When the reaction MoHCp(CO)3* + O* → MoH(CO)3* + cyclo[CH(O)CHCHCHCH]* on Mo(110) is calculated with harmonic transition-state theory on rev-vdW-DF2 (remark: this method missed its lab check on barriers; only an estimate, as no saddle converged), the log10 of the forward rate constant in s⁻¹ (200 °C, per site at unit coverages) is -17.8, the log10 of the forward rate constant in s⁻¹ (300 °C, per site at unit coverages) is -12.4, the log10 of the forward rate constant in s⁻¹ (400 °C, per site at unit coverages) is -8.6 and the log10 of the backward rate constant in s⁻¹ (300 °C, per site at unit coverages) is -0.6. When the reaction Mn* + 2 Cl* → Mn vacancy + MnCl2(g) at a top Mn atom (originally bonded to 5 Cl) on MnCl2 (10-14) surface (1.58 nm² cell) is calculated with ωB97M-V//r²SCAN+rVV10 (remark: not checked against measurements), the desorption energy of the etch product is 3.09 eV. When the reaction HfI4 → HfI3* + I* on a-Al2O3 with an OH site density of 7.2 sites/nm² (1.11 nm² cell, gas at 10 Pa) is calculated with transition-state theory on r²SCAN+rVV10 (remark: this method missed its lab check on sticking probabilities; includes a surface proton's move; one patch of a glass that a learned potential made; other bonds change too; the slab has a lower form), the log10 of the prefactor of the reaction from the adsorbed state in s⁻¹ (250 °C) is 12.7 and the log10 of the rate constant of the reaction from the adsorbed state in s⁻¹ (250 °C) is 10.0. When an N atom (bonded to H and 2 C, and to Si of the surface) of intact adsorbed HNEtMe on bare NiSi (010) substrate (Pnma axes, b < a, c) (coverage 0.89 per nm²) is calculated with r²SCAN ΔSCF on r²SCAN+rVV10 geometries (remark: its lab check passed, but had no case like this; the thin slab distorts; the surface is metastable, as it has a lower form), the core-level N 1s binding energy (from the Fermi level, calibrated to one measured line) is 400.91 eV. We ran r2SCAN on a Zn atom (bonded to 4 O; 3.69 Å from the defect) at interstitial H (charge -1; as a hydroxyl; nearest metals In at 2.6 Å, In at 2.6 Å, In at 2.8 Å, Zn at 3.1 Å and In at 3.2 Å) in non-crystalline In–Ga–Zn oxide with [In]:[Ga]:[Zn] = 2:2:1 (remark: such values missed their lab check; a learned potential made the glass; metals trap two of the electrons, and in HSE06 such forms are almost never as stable as charge +1; includes a lasting rearrangement of the glass) and found that its quadrupole coupling C_Q of ⁶⁷Zn is 16.6 MHz and its field-gradient asymmetry η is 0.56. When the aqueous cleavage of the Sn-N bond of Sn(OH)3-NHSn(OH)3 (a cluster model of the oxidised surface of a nitride of Sn) by acid hydrolysis with H3O⁺ (3 further explicit waters, etchant at 1 mol/L, hydrolysis) is calculated with r²SCAN-D4/SMD//B3LYP-D4 (remark: this method missed its lab check; no saddle was found, so a constrained structure stands in for it; includes the metal's uptake of water; the metal may hold too few waters; forms with a further bridge, which can be much lower, were left out), the Gibbs energy of the transition state relative to the separated reactants (Sn-N breaks, 25 °C) is -56.4 kJ/mol. We ran ωB97M-V without VV10//ωB97X-D3(BJ) on gaseous BaF (name: barium monofluoride) and found that its dipole moment is 2.73 D. When Cl in place of one Cu atom 2.5 Å below the Cu(110) surface is calculated with r²SCAN+rVV10 on rescaled rev-vdW-DF2 geometries (remark: the same calculation in rev-vdW-DF2 missed its lab check on pure metals), the substitution energy (Cl taken from gaseous HCl minus ½ H2, Cu returned to solid Cu) is 2.34 eV and the segregation energy (from the like site 3.7 Å deep, negative if this site is favored) is -0.09 eV. We ran r²SCAN molecular dynamics on the recoil ejection of W from the surface of surface obtained by adding 14.2 H atoms per nm² to bare W(110) (kick along the outward normal to the W atom, which has 10 W-W and 3 W-H bonds to the surface and lies 1.10 Å below the highest atom, 0.85 nm² cell at 0 K) (remark: not checked against measurements; the free atom's calculated spin isn't the real one's) and found that its outward kinetic energy left to the W once it has escaped (estimated after a recoil of 11.39 eV) is 0.25 eV and its outward kinetic energy left to the W once it has escaped (estimated after a recoil of 14.3 eV) is 3.59 eV. We ran harmonic transition-state theory on optB88-vdW//rev-vdW-DF2 on HCN(ads) → CH(ads) + N(ads) on the Ir(111) surface (remark: the same calculation in rev-vdW-DF2 missed its lab check on barriers) and found that its log10 of the forward rate constant in s⁻¹ (200 °C) is 3.6, its log10 of the forward rate constant in s⁻¹ (300 °C) is 5.2, its log10 of the forward rate constant in s⁻¹ (400 °C) is 6.4, its log10 of the backward rate constant in s⁻¹ (300 °C, per site at unit coverages) is -2.0 and its log10 of the reaction probability per collision from the gas (300 °C) is -1.0. When the gas-phase dissociative ionization e⁻ + pyrimidine → C4H3N2 (SMILES [c]1cncnc1) + H⁺ + 2 e⁻ is calculated with CCSD(T)//ωB97X-D3(BJ), the thermochemical threshold energy at 0 K is 18.47 eV. When the gas-phase dissociative ionization e⁻ + SiOCl → SiCl⁺ + O + 2 e⁻ is calculated with r²SCAN-D4//ωB97X-D3(BJ) (remark: not checked against measurements), the thermochemical threshold energy at 0 K is 13.30 eV. We ran r2SCAN on an In atom (neighbours O at 2.06, 2.07, 2.12, 2.22, 2.37 and 2.42 Å; nearest metal Zn at 2.96 Å; 4.57 Å from the defect) at an O vacancy (charge +1; the missing O was bonded to 3 In and 1 Ga; nearest metals In at 1.7 Å, Ga at 2.0 Å, In at 2.5 Å, In at 2.5 Å and Zn at 3.3 Å) in low-density a-InGaZnO4 model with ρ = 5.53 g·cm⁻³ (remark: not checked against measurements; a learned potential made the glass; this method's Ga and In couplings were 30 to 70% too small in two measured radicals; the isotropic part lacks core polarization; this form is never the stable one in HSE06) and found that its isotropic ¹¹⁵In hyperfine coupling is 71.4 MHz, its principal ¹¹⁵In hyperfine value (smallest in size) is 69.8 MHz, its principal ¹¹⁵In hyperfine value (middle in size) is 70.5 MHz and its principal ¹¹⁵In hyperfine value (largest in size) is 73.8 MHz. When the aqueous cleavage of the Si-O bond of SiF2-O in the ring SiF2O(SiH2O)3 (a cluster model of SiO2) by HF2⁻ (3 further explicit waters, etchant at 1 mol/L, associative path) is calculated with r²SCAN-D4/SMD//B3LYP-D4 (remark: this method missed its lab check), the Gibbs energy of the reactant complex relative to the separated reactants (25 °C) is 11.9 kJ/mol, the Gibbs energy of the first transition state relative to the separated reactants (Si-F forms, 25 °C) is 18.9 kJ/mol, the Gibbs energy of the first intermediate relative to the separated reactants (adduct, 25 °C) is -10.4 kJ/mol, the Gibbs energy of the second transition state relative to the separated reactants (Si-F forms and 2 H transfers, 25 °C) is 10.7 kJ/mol, the Gibbs energy of the second intermediate relative to the separated reactants (adduct, 25 °C) is -15.4 kJ/mol and the Gibbs energy of the third intermediate relative to the separated reactants (adduct, 25 °C) is -15.7 kJ/mol. We ran r²SCAN+rVV10 on Sc-substituted m-phase ZrO2 (P21/c) with a Sc cation fraction of 6.25% and a compensating O-vacancy fraction of 1.56% (clamped to the polar phase's (001) plane at +2% biaxial strain, in its own lowest orientation, one quasi-random Zr30Sc2O63 cell) (remark: not checked against measurements) and found that its shortest edge of the pseudocubic cell is 5.155 Å, its middle edge of the pseudocubic cell is 5.161 Å and its longest edge of the pseudocubic cell is 5.365 Å. We ran RPBE ΔSCF on r²SCAN+rVV10 geometries on a Zr atom (bonded to 4 N, and to 3 Rh of the surface) of intact adsorbed Zr(NMe2)4 on pristine Rh(111) (coverage 1.01 per nm²) (remark: its lab check passed, but had no case like this; its calibration, in a metal, may not carry over; less sure for a transition metal in a compound) and found that its core-level Zr 3d5/2 binding energy (from the Fermi level, calibrated to one measured line) is 179.88 eV.